Simulation summary

formula  system  theory  remark  result
Zn replacing Si at the Σ11 (113)[1-10] STGB in fluorite-structure CoSi2  one Si atom replaced by solute per 0.94 nm² of GB, 1.6 Å from the boundary plane  r²SCAN  not checked against measurements  segregation energy from a substitutional site in bulk CoSi2 (negative if bound) -0.89 eV
Si-site P at the coincidence heterointerface of CoSi2(111) (Si termination) with TaN(0001) (WC prototype, N termination)  A = 0.86 nm² per solute, coincidence lattice of 7:12 surface meshes, azimuthal rotation 10.9°, TaN strained by -2.2% and -2.2%  GGA-PBEsol  not checked against measurements; an idealized interface, with no sites tried inside the TaN; a lower structure may exist; the clean interface may be only metastable  segregation energy from a substitutional site in bulk CoSi2 (negative if bound) (most stable site) -0.19 eV